Compound	Space group	Case	Functional	Result
D022 VAl₃	-	[100]–[001] shear strain: +4.5%	r2SCAN	near-Fermi-level density of states (DOS, window half-width ≈ 0.2 eV) 0.216 states/eV per atom; mean carrier speed at the Fermi energy 2.029 10⁵ m/s; elastic strain energy 10.58 meV atom⁻¹; shear component of the stress tensor 5.223 GPa
MoN	P6₃/mmc	uniaxially strained by -0.75% along [0001]	r2SCAN	near-Fermi-level density of states (DOS, window half-width ≈ 0.2 eV) 0.356 states/eV per atom; elastic strain energy 1.231 meV atom⁻¹; uniaxial stress (+ tensile, − compressive) -5.249 GPa
Ru₃Cu₂Ag	P3m1	at the lattice parameters of Ru₃Ir₂Ag	HSE06	near-Fermi-level density of states (DOS, window half-width ≈ 0.2 eV) 0.458 states/eV per atom; spin polarization around the Fermi energy -5.11 %; largest local magnetic moment (spin contribution) 1.312 μ_B
Sr₂Cd₂SiGe	P4mm	at the lattice parameters of Sr₂Mg₂SiGe	r2SCAN	near-Fermi-level density of states (DOS, window half-width ≈ 0.2 eV) 0.183 states/eV per atom
WNbCSn	P3̄m1	-	r2SCAN	near-Fermi-level density of states (DOS, window half-width ≈ 0.2 eV) 0.538 states/eV per atom
1T-TaSe2	P-3m1	-	rev-vdW-DF2	near-Fermi-level density of states (DOS, window half-width ≈ 0.2 eV) 0.526 states/eV per atom; mean carrier speed at the Fermi energy 5.156 10⁵ m/s
CaRu2SiP	I4mm	on the lattice of SrRu2SiP	r2SCAN	near-Fermi-level density of states (DOS, window half-width ≈ 0.2 eV) 0.456 states/eV per atom; Drude plasma energy ħω_p averaged over directions 4.161 eV; in-plane Drude plasma frequency 4.018 eV; ω_p ∥ c 4.434 eV; orientationally averaged ρλ figure of merit 15.08 10⁻¹⁶ Ω m²; ρλ figure of merit for basal-plane transport 15.89 10⁻¹⁶ Ω m²
HfCuNiAl	F4̄3m	-	TPSS	near-Fermi-level density of states (DOS, window half-width ≈ 0.2 eV) 0.428 states/eV per atom; mean carrier speed at the Fermi energy 4.178 10⁵ m/s
Y₂NiZnSi₂	Pmm2	-	HISS	near-Fermi-level density of states (DOS, window half-width ≈ 0.2 eV) 0.374 states/eV per atom
AgIBr₆	Fm3̄m	-	SCAN	near-Fermi-level density of states (DOS, window half-width ≈ 0.2 eV) 0.167 states/eV per atom
ordered Ta₀.₅Nb₀.₅Cr₂	F4̄3m	-	PBEsol	near-Fermi-level density of states (DOS, window half-width ≈ 0.2 eV) 1.084 states/eV per atom; shear modulus (VRH average) 76.08 GPa; VRH Young's modulus 207.5 GPa; elastic constant C11 342.5 GPa; elastic constant C12 209.8 GPa; elastic constant C44 83.40 GPa
Au₂AgZn	P4mm	-	PBEsol	near-Fermi-level density of states (DOS, window half-width ≈ 0.2 eV) 0.265 states/eV per atom; mean carrier speed at the Fermi energy 11.47 10⁵ m/s; elastic constant C11 151.4 GPa; elastic constant C12 133.0 GPa; elastic constant C13 143.1 GPa; elastic constant C33 139.3 GPa
Nb	Im3̄m	-	LDA	near-Fermi-level density of states (DOS, window half-width ≈ 0.2 eV) 1.504 states/eV per atom; mean carrier speed at the Fermi energy 5.698 10⁵ m/s
Ni2Se	Cmcm	-	LDA	near-Fermi-level density of states (DOS, window half-width ≈ 0.2 eV) 1.124 states/eV per atom
NiAs-type IrSn	P6₃/mmc	+1.5% (112̄0) biaxial strain	SOGGA	near-Fermi-level density of states (DOS, window half-width ≈ 0.2 eV) 0.382 states/eV per atom; mean carrier speed at the Fermi energy 7.960 10⁵ m/s; elastic strain energy 4.987 meV atom⁻¹; average of the two in-plane principal stresses (tension taken as positive) 2.654 GPa
Sn₃S₅Te	P3m1	at the lattice parameters of Zr₃S₅Te	vdW-DF3-opt1	near-Fermi-level density of states (DOS, window half-width ≈ 0.2 eV) 0.253 states/eV per atom